Simulation summary

Within r2SCAN+rVV10, the reaction CH3* + H* → CH2* + H2(g) (elimination from an adsorbed fragment; the group's H leaves with the other site's H) at the two atoms of one dimer (Si-CH3 and Si-H) on otherwise H-passivated 3C-SiC(001)-2×1 (1.52 nm² slab cell) is found to have an E$_{ZPE}$(TS) − E$_{ZPE}$(initial state) of -0.26 eV. Within PBEsol on HSE06 geometries, the Cu-S pair ($\mathrm{Cu_{i}}$–$\mathrm{S_{O}}$) in monoclinic hafnia in #14 (charge +2, spin 1/2, on the O site with 3 Hf at a mean 2.08 Å, about C1 symmetry, nucleus: O with 1 Cu at 1.91 Å and 3 Hf at 2.16 to 2.20 Å, 1.91 Å from the atom with the most spin) is found to have a ¹⁷O isotropic hyperfine coupling constant of -40.6 MHz, a uniaxial hyperfine constant b of the oxygen-17 nucleus (A∥ = a + 2b) of -20.7 MHz, a ¹⁷O NQCC of -3.67 MHz and a Voronoi spin population of the atom of 0.125 electrons. Pd replacing Ga in zincblende gallium phosphide (charge 0, spin 3/2, about Td symmetry, nucleus: P with 4 Ga at 2.36 to 2.37 Å, 5.94 Å from the atom with the most spin, mean of 12 alike) was studied in HSE06 hybrid DFT (remark: the ground state is unsure; the isotropic part lacks core polarization), where its smallest-magnitude principal value of the ³¹P hyperfine tensor equals 10.3 MHz, its intermediate-magnitude principal value of the ³¹P hyperfine tensor equals 10.5 MHz and its ³¹P HFC A$_{zz}$ (principal value of largest magnitude) equals 22.2 MHz. Within HSE06 hybrid DFT, a vacant O site with F introduced at the defect near the boundary between HfO$_2$ and (001)-oriented Si (located 1.1 Å into the amorphous HfO$_2$ film from interface 1, the upper (001) silicon surface) (remark: one site in one model; not checked against measurements) is found to have a passivation energy E$_{pass}$ vs. molecular F$_2$ (E$_F$ = E$_v$ + E$_g$/2 of Si, exothermic if negative) of -4.69 eV and a defect passivation energy with HF as the reactant and 1/2 H$_2$ as the byproduct (Fermi energy at the center of the silicon bandgap, negative if exothermic) of -1.79 eV. Within PBE0-D3(BJ)/SMD//B3LYP-D4, the aqueous cleavage of the Si-N bond of SiF3-N(CH3)SiH3 (a cluster model of SiCN) by HF (3 further explicit waters, etchant at 1 mol/L, associative path) (remark: this method missed its lab check; in ωB97M-V/SMD it lies below a neighboring minimum, so is no barrier from that side) is found to have a relative free energy of the second transition structure (H transfer) at 25 °C, with the sum of the isolated reactants set to zero of 8.8 kJ/mol. Within r2SCAN meta-GGA, Ge interstitial migration in ditantalum nitride in #162 is found to have a Bader charge on Ge at the saddle point of -0.92 e, a magnetic moment of Ge at the transition state of 0 μ_B, a defect relaxation volume in the saddle-point configuration of 17.3 Å^3, a shortest Ge–Ta separation in the transition-state geometry of 2.26 Å and a shortest Ge–N separation in the transition-state geometry of 2.78 Å. Within PBEsol ΔSCF on r2SCAN geometries, the vacancy-Hf pair ($\mathrm{V_{O}}$–$\mathrm{Hf_{La}}$) in A-lanthana (charge +3, on the O site with 4 La at 2.37 to 2.45 Å, atom: Hf with 6 O at 2.12 to 2.16 Å, part of the defect) (remark: such values missed their lab check, which had only other elements; the frozen core may make Hf's shifts 10 to 20% too large) is found to have a Hf 4f binding energy minus that of hafnium substituting for lanthanum in charge state +1 of 0.06 eV. An O atom (bonded to 2 In and 1 Ga; 2.64 Å from the defect) at an O vacancy holding one H (charge -1; as H on metal; the missing O was bonded to 3 In and 1 Ga; nearest metals Ga at 1.5 Å, In at 2.4 Å, In at 2.4 Å, In at 2.5 Å and Ga at 3.6 Å) in amorphous oxide of In and Ga in the atomic ratio 1:1 was studied in LAK on r2SCAN geometries (remark: such values missed their lab check; a learned potential made the glass; it may ionize in a larger cell; metals trap two of the electrons, and in HSE06 such forms are almost never as stable as charge +1), where its oxygen-17 quadrupolar coupling C_Q equals 4.61 MHz. Within HSE06 on r2SCAN geometries, a Zn atom (bonded to 4 O; 2.90 Å from the defect) at interstitial H (charge +1; as a hydroxyl; nearest metals Zn at 2.3 Å, Zn at 2.5 Å, Ga at 2.6 Å, Zn at 2.8 Å and Zn at 2.9 Å) in amorphous oxide of Ga and Zn in the atomic ratio 1:2 (remark: such values missed their lab check; a learned potential made the glass) is found to have a ⁶⁷Zn quadrupole coupling C_Q (eQV_zz/h) of 25.0 MHz. the reaction Mo((CH3)3CN)2Cl2* + Si* → Mo((CH3)3CN)2Cl* + SiCl* on Mo(110) precovered with 11.4 Si per nm² (simulation cell of 1.75 nm² in the surface plane) was studied in optB88-vdW//rev-vdW-DF2 (remark: the same calculation in rev-vdW-DF2 missed its lab check on clean surfaces' barriers; the surface itself rearranges; an adsorbed state may be short-lived), where its transition-state energy relative to the separately adsorbed reactants equals 0.48 eV. Within r2SCAN meta-GGA, an O atom (bonded to 2 In and 1 Ga; 3.00 Å from the defect) at an O vacancy holding two H (charge +2; as one H on metal and a hydroxyl; the missing O was bonded to 1 In and 2 Ga; nearest metals Ga at 2.0 Å, Ga at 2.1 Å, In at 2.4 Å, In at 3.0 Å and Ga at 3.7 Å) in amorphous oxide of In and Ga in the atomic ratio 2:1 (remark: such values missed their lab check; a learned potential made the glass) is found to have an oxygen-17 quadrupolar coupling C_Q of 4.31 MHz and a η (EFG) of 0.57. Within r2SCAN ΔSCF on r2SCAN+rVV10 geometries, a surface Al atom (bonded to 3 O, and to Co of the adsorbate; 0.4 Å above the adsorbate-free surface's top heavy atom) beside the adsorbed product of the step CCTBA → CO* + C11H10Co2O5* (CCTBA dissociates at its Co-C bond) on pristine (0001) facet of α-phase Al$_2$O$_3$ (coverage = 0.73/nm2) (remark: its lab check passed, but had no case like this; the product may have lower forms) is found to have an Al 2p3/2 chemical shift referenced to the substrate's own Al 2p3/2 line of -0.52 eV, an initial-state part of BE(Al 2p3/2) − BE(substrate Al 2p3/2) of -0.36 eV and a ΔBE_final(Al 2p3/2) vs. substrate peak of -0.16 eV. Within r2SCAN-D4/SMD//B3LYP-D4, the reaction in water in which HO$_2$⁻ retains its O–O bond while cleaving the Si–O bond of a Si(OH)F$_2$-OSi(OH)$_3$ cluster used to model SiO$_2$ (associative pathway, 3 additional explicit waters, etchant concentration 1 mol/L) (remark: this method missed its lab check; the change with temperature is unreliable) is found to have a common logarithm of the transition-state theory (TST) rate per bond per second in 1 molar etchant at 80 °C of 3.0. An In atom (bonded to 5 O at 2.08 to 2.25 Å) in amorphous indium gallium zinc oxide with an atomic ratio of In:Ga:Zn = 2:1:2 (quenched, defect-free, sample ID 6) was studied in r2SCAN with semicore states (remark: such values missed their lab check, which had only other elements; a learned potential made the glass), where its ¹¹⁵In quadrupolar coupling constant C_Q equals 146 MHz. Within HSE06 hybrid DFT, a C vacancy near the interface of nitrided SiO$_2$ on the polar faces of 4H-SiC (0.8 Å into the 4H-SiC from interface 2, the C face, (000-1), of 4H-SiC against nitrided SiO2, at a site bonded to 1 O + 3 Si) (remark: one site in one model) is found to have an integrated spin density in charge state 0 of 0.00 μ_B and a closest O···Si approach across the vacancy at charge state 0 of 1.66 Å. Within RPBE//rev-vdW-DF2, CH3C(CH3)NH adsorbed on Al-terminated Ni2Al3(10-11) (remark: the same calculation in rev-vdW-DF2 missed its lab check on binding energies) is found to have a free energy of adsorption with harmonic vibrational contributions at 200 °C and 10 Pa of 0.06 eV, a free energy of adsorption with harmonic vibrational contributions at 300 °C and 10 Pa of 0.36 eV and a free energy of adsorption with harmonic vibrational contributions at 400 °C and 10 Pa of 0.64 eV. The reaction S-H* + Si2Cl6 → S-Si(SiCl3)Cl2* + HCl (first ligand exchange; SiCl3 = trichlorosilyl) on zinc-blende ZnS(110), with one H2S for each top Zn, a third of them split into SH and H (1.22 nm² cell) was studied in transition-state theory on ωB97M-V//r2SCAN+rVV10 (remark: r2SCAN+rVV10 missed its lab check on barriers; the reference surface relaxed to a lower form), where its log10 of the number of barrier crossings per second per free site from the gas at 1 Torr, 100 °C equals -2.7, its log10 of the number of barrier crossings per second per free site from the gas at 1 Torr, 200 °C equals -2.3, its log10 of the number of barrier crossings per second per free site from the gas at 1 Torr, 300 °C equals -2.0, its log10 of the number of barrier crossings per second per free site from the gas at 1 Torr, 400 °C equals -1.8, its common logarithm of the rate constant in s⁻¹ for the adsorbed reactant to cross the barrier at 100 °C equals 2.4 and its common logarithm of the rate constant in s⁻¹ for the adsorbed reactant to cross the barrier at 200 °C equals 4.3. Within rev-vdW-DF2, the reaction C2H6* → C2H5* + H* on Si-terminated Mo5Si3(110) (remark: the barrier may be too low, as DFT didn't follow the whole path) is found to have a C-H bond length in the transition state (breaking bond) of 1.69 Å, a magnitude of the imaginary vibrational wavenumber at the saddle point, slab kept rigid of 246 cm-1, a net Bader charge of the adsorbate at the transition state of -0.43 e and a zero-point vibrational energy correction to the forward reaction barrier of -0.12 eV. Within RPBE//rev-vdW-DF2, Si$_3$H$_8$* dissociation to SiH$_3$SiHSiH$_3$* + H* over Si-precovered, Si-terminated NiSi$_2$(111) (15.6 adatoms/nm²) (simulation cell of 1.15 nm² in the surface plane) is found to have a transition-state energy relative to the gas-phase reactant of 1.07 eV. Within rev-vdW-DF2 on r2SCAN+rVV10 geometries, the reaction Si-Si + HBr → Si-Br + H-Si of one molecule with one Si-Si bond in a-Si:H with 10 at.% H (H$_{12}$Si$_{108}$ model) (local geometry of one bond chosen for a low-lying saddle point: length 2.43 Å, target Si attached to 4 Si, departing Si attached to 4 Si at 94°, 104° and 126° relative to the bond) (remark: not checked against measurements; a learned potential made the glass; some cells of the glass have a lower form) is found to have an E(pre-reaction complex) − E(empty glass) − E(free molecule) of -0.47 eV. Within RPBE, the Cu-doped Σ5 (001) twist grain boundary of fcc Al (segregant areal density 1.25 nm^-2) (remark: the same calculation in r2SCAN missed its lab check) is found to have an energy change on moving the solute from its most stable bulk Al site to the most stable segregation site (negative if bound) of -0.22 eV. Pb replacing In in bixbyite indium(III) oxide (In site with C2 symmetry, charge state +1, free-carrier scattering neglected, defect concentration 1 × 10²⁰ cm⁻³) was studied in r2SCAN + T-matrix and Boltzmann transport (remark: this method missed its lab check on dopants that give free carriers; the defect's scattering is probably a little low), where its mean defect-induced phonon scattering rate at 0.5 THz equals 0.013 ns⁻¹, its mean defect-induced phonon scattering rate at 1 THz equals 0.22 ns⁻¹, its mean defect-induced phonon scattering rate at 1.5 THz equals 1.4 ns⁻¹, its mean defect-induced phonon scattering rate at 2 THz equals 6.8 ns⁻¹, its mean defect-induced phonon scattering rate at 3 THz equals 35 ns⁻¹ and its mean defect-induced phonon scattering rate at 4 THz equals 32 ns⁻¹. An ordered monolayer of the carboxylic acid C19H38O2 (R-COOH → RCOO* + ½ H2, R = octadecyl) on bare Re(0001) was studied in BEEF-vdW on rev-vdW-DF2 geometries (remark: not checked against measurements; a small difference, which magnifies errors), where its reaction energy per additional molecule as coverage goes from 3.81 to 4.36 nm⁻² (negative if favourable) equals -2.1 eV and its reaction energy per additional molecule as coverage goes from 4.36 to 5.08 nm⁻² (negative if favourable) equals -0.4 eV. An O atom (bonded to 2 In and 2 Zn; 2.93 Å from the defect) at an O vacancy (charge +2; the missing O was bonded to 2 In and 2 Zn; nearest metals Zn at 2.2 Å, In at 2.3 Å, In at 2.5 Å, Zn at 2.5 Å and In at 3.4 Å) in amorphous In-Ga-Zn oxide (In:Ga:Zn = 10:1:1) was studied in r2SCAN meta-GGA (remark: not checked against measurements; a learned potential made the glass; without the cell's charged background, about 0.2 eV higher per unit of positive charge; with the core hole its sign may differ), where its ΔE$_B$(O 1s, initial state) with respect to the pristine-film O average equals -0.14 eV and its O 1s BE shift (initial state only, same atom, defective minus pristine) equals -0.06 eV. Within r2SCAN + harmonic transition-state theory, an O vacancy near the interface of Si4O5N2 on Si(001) (1.3 Å into the Si from interface 2, total charge +1, reaction: Si-H-Si → Si-Si + H on a nearby anion) (remark: one path at one site in one model; only H's modes are counted; no tunnelling; not checked against measurements) is found to have a k$_H$/k$_D$ for the forward reaction at 125 °C of 2.1 and a k$_H$/k$_D$ for the forward reaction at 400 °C of 1.7. Within r2SCAN ΔSCF, the H-P pair ($\mathrm{H_{i}}$–$\mathrm{P_{In}}$) in zincblende indium phosphide (charge +1, atom: In with 4 P at 2.54 to 2.65 Å, 4.1 Å from the defect) (remark: such values missed their lab check, which had only other elements; one k-point can split like atoms by about 0.3 eV) is found to have an E$_B$(In 3d) − E$_B$(In 3d, perfect crystal) of 0.35 eV, an initial-state In 3d binding-energy shift with respect to the pristine crystal of 0.36 eV and a final-state contribution to the In 3d core-level shift relative to the perfect crystal of -0.01 eV. An O atom (bonded to 2 Ga and 1 Zn at 1.84 to 2.00 Å) in amorphous In-Ga-Zn oxide (In:Ga:Zn = 2:1:3) (defect-free, quenched sample 6) was studied in r2SCAN with semicore states (remark: such values missed their lab check; a learned potential made the glass), where its oxygen-17 quadrupolar coupling C_Q equals 4.03 MHz. interstitial H near the interface of amorphous La2O3 on amorphous SiO2 (4.0 Å into the amorphous La2O3 from interface 1, bonded to 1 La + 1 O at charge +1, bonded to 3 La at charge -1) was studied in TASK (remark: one site in one model; includes a wider rearrangement of the stack; the same calculation in HSE06 missed its lab check), where its ε(+1/-1) − E$_{VBM}$, a-La$_2$O$_3$ equals 2.73 eV. An O atom (bonded to C and Si, and to Zr of the surface; accepting an H bond from O) of intact adsorbed SiMe3(OEt) on hydroxyl-covered monoclinic ZrO$_2$($\bar{1}$11) with a bridging OH density of 4.5 × 10¹⁴ cm⁻² (coverage = 0.75/nm2) was studied in r2SCAN ΔSCF on r2SCAN+rVV10 geometries (remark: its lab check passed, but had no case like this; a bond of the surface opens), where its O 1s binding energy (referenced to the vacuum level of the adsorbate-free surface, calibrated to one measured line) equals 537.68 eV, its O 1s chemical shift referenced to the substrate's own O 1s line equals 3.02 eV, its initial-state part of BE(O 1s) − BE(substrate O 1s) equals 1.92 eV and its ΔBE_final(O 1s) vs. substrate peak equals 1.10 eV. Within rev-vdW-DF2, the band of the symmetric C-H stretch of CH2 bonded to C and N (one mode per cell) at the reacting site after the step Si-H* + Hf(NEtMe)4 → Si-Hf(NEtMe)3* + HNEtMe on dimerized 2×1 (100) surface of Si$_{0.5}$Ge$_{0.5}$ with one hydrogen atom chemisorbed on each dimer atom (lateral cell size 1.2 nm²) (remark: not checked against measurements; one random arrangement of the alloy; the product may have lower forms) is found to have a per-cell infrared absorption intensity for light polarized normal to the surface of 19 km/mol. gaseous CCl2I (name: dichloroiodomethyl radical) was studied in G0W0@ωB97X-D3(BJ)//ωB97X-D3(BJ) (remark: not checked against measurements), where its BE of occupied level 1 (levels counted from the highest, degeneracies grouped) equals 8.4 eV, its BE of occupied level 2 (levels counted from the highest, degeneracies grouped) equals 10.3 eV, its BE of occupied level 3 (levels counted from the highest, degeneracies grouped) equals 10.9 eV, its BE of occupied level 4 (levels counted from the highest, degeneracies grouped) equals 12.1 eV, its BE of occupied level 5 (levels counted from the highest, degeneracies grouped) equals 12.3 eV and its BE of occupied level 6 (levels counted from the highest, degeneracies grouped) equals 12.7 eV. Within PBEsol on rescaled r2SCAN geometries, I migration by the interstitial mechanism in CoSi in P213 (at rest I takes a site of Si and pushes that atom out) (remark: not checked against measurements; the small cell strains the interstitial, raising its energy; the small cell strains the saddle, raising its energy) is found to have a classical energy barrier to three-dimensional migration (no ZPE) of 2.64 eV and an activation energy for three-dimensional migration including r2SCAN zero-point energy of 2.64 eV.